1. L10 MnPd, ε_[001] = +1%, uniaxial: r2SCAN mean transverse strain -0.435 %
2. LaAu4 (No. 139): mBEEF volume 21.2 Å³/atom